r2SCAN+rVV10 predicts that Al on the Ga site in beta-AgGaO2 (site fraction 1/8) has a substitution energy of -3.0 eV.